Task: estimate the HSE06 result for SrC2-II (space group C2/c).
Answer: high-frequency dielectric constant 3.28, refractive index 1.81, refractive index anisotropy (Δn) 0.082, reflectivity below the band gap 0.083 and α_el 5.95 Å³ per formula unit

Task: estimate the r2SCAN + spin-orbit coupling result for hole carriers in Al2Si2O7 (space group C2/c).
Answer: Seebeck coefficient at 300 K and a carrier concentration of 1e+18 cm⁻³ 696 uV/K, Seebeck coefficient at 300 K and a carrier concentration of 1e+19 cm⁻³ 498 uV/K, Seebeck coefficient at 300 K and a carrier concentration of 1e+20 cm⁻³ 303 uV/K and Seebeck coefficient at 300 K and a carrier concentration of 1e+21 cm⁻³ 132 uV/K

Q: What does r2SCAN give for Cu2Sc2Ge4O13 (space group P21/m) (T = 300 K)?
A: The phonon thermal conductivity is 3.6 W/mK, the κ_L (isotopically pure) is 3.6 W/mK, the lattice thermal conductivity at a grain size of 100 nm is 2.5 W/mK, the lattice thermal diffusivity α_L is 1.5 mm²/s, the C_V is 2.41 MJ/(m³ K) and the specific-heat-weighted anharmonic phonon linewidth in percent of frequency is 2.3.

Task: estimate the r2SCAN+U result for Na4FeO4 (space group P-1).
Answer: energy above the convex hull 0.0 meV/atom and crystallographic density D_x 2.96 g/cm³

Q: What does HSE06 + spin-orbit coupling give for Th2Re2Si2C (space group C2/m)?
A: The thermoelectric power of the undoped crystal along its lowest-resistivity direction at 300 K is -26 uV/K, the thermoelectric power of the undoped crystal along its lowest-resistivity direction at 600 K is -26 uV/K, the thermoelectric power of the undoped crystal along its lowest-resistivity direction at 900 K is -23 uV/K, the Seebeck coeff. (intrinsic, 2nd most conductive direction, 300 K) is -30 uV/K, the Seebeck coeff. (intrinsic, 2nd most conductive direction, 600 K) is -50 uV/K and the Seebeck coeff. (intrinsic, 2nd most conductive direction, 900 K) is -61 uV/K.

Q: What does r2SCAN + spin-orbit coupling give for hole carriers in In2Te3 (space group I41md)?
A: The Seebeck coefficient at 900 K and a carrier concentration of 1e+18 cm⁻³ is 606 uV/K, the Seebeck coefficient at 900 K and a carrier concentration of 1e+19 cm⁻³ is 412 uV/K, the Seebeck coefficient at 900 K and a carrier concentration of 1e+20 cm⁻³ is 232 uV/K and the Seebeck coefficient at 900 K and a carrier concentration of 1e+21 cm⁻³ is 95 uV/K.

Task: estimate the r2SCAN result for Ti5Si4 (space group Pnma).
Answer: average linear CTE at 100 K 3.3 ×10⁻⁶ K⁻¹, average linear CTE at 200 K 6.8 ×10⁻⁶ K⁻¹, average linear CTE at 300 K 8.1 ×10⁻⁶ K⁻¹, average linear CTE at 400 K 8.7 ×10⁻⁶ K⁻¹, average linear CTE at 500 K 9.0 ×10⁻⁶ K⁻¹ and average linear CTE at 700 K 9.4 ×10⁻⁶ K⁻¹

Task: estimate the r2SCAN result for calcium-intercalated graphite (CaC6).
Answer: vibrational Helmholtz free energy at 50 K 139 meV/atom, vibrational Helmholtz free energy at 100 K 138 meV/atom, vibrational Helmholtz free energy at 200 K 133 meV/atom, vibrational Helmholtz free energy at 298 K 125 meV/atom, vibrational Helmholtz free energy at 600 K 75 meV/atom and vibrational Helmholtz free energy at 1000 K -35 meV/atom